Simulation summary

Compound, System, Method, Result
Sc-substituted Pbca ZrO₂ (6.25% of cation sites) carrying both compensating (1.56%) and uncompensated (3.12%) vacancies on the O sublattice, "0 GPa, Zr₃₀Sc₂O₆₁ quasirandom supercell, single configuration", r²SCAN+rVV10, mean Bader charge of Sc 2.08 e; mean Bader charge of Zr 2.61 e; mean Bader charge of O -1.35 e
"Sc:HfO₂ in the non-polar Pbcn phase, with Sc on 6.25% of cation sites and compensating V_O on 1.56% of O sites", "polar-phase (001) in-plane lattice, ε_∥ = 0%, this phase in its lowest-energy epitaxial orientation, single quasirandom Hf₃₀Sc₂O₆₃ supercell", r²SCAN+rVV10, mean Bader charge of Sc 2.12 e; mean Bader charge of Hf 2.74 e; mean Bader charge of O -1.37 e